Calculated properties

Formula & Symmetry & Theory & Electronic density of states near the Fermi level (within about 0.2 eV) [states/eV per atom] & Average band velocity magnitude at E$_{F}$ [10⁵ m/s] \\
\hline
hexagonal TaRuN$_{2}$ & P$\bar{6}$m2, No. 187 & SCAN & 0.897 & 2.649 \\